compound	space group	measured	method	E$_f$ [eV atom⁻¹]
Ni4VW3O16	P2	-	r²SCAN	-1.94
Ag2MgO2	P-3m1	-	r²SCAN	-0.98
orthorhombic Ni$_2$B (dinickel boride)	#64	Ni2B (tetragonal, I4/mcm): formation enthalpy -63.8 kJ/mol, or -0.22 eV/atom (298 K)	r²SCAN	-0.23
cubic Be$_{27}$PoS$_{26}$	#216	-	r²SCAN	-1.16
orthorhombic NbW$_2$B$_3$	#63	-	r²SCAN	-0.55
hexagonal Ca$_2$Os$_3$Zn	#194	-	LDA	0.02
Cu6Mg3Zn4Al4Se16	P1	-	r²SCAN	-0.82
tetragonal CaZr$_2$WO$_8$	#121	-	r²SCAN	-3.22